compound  symmetry  theory  calculated band gap [eV]
Au3Ag  P6_3/mmc, No. 194  r2SCAN  0.00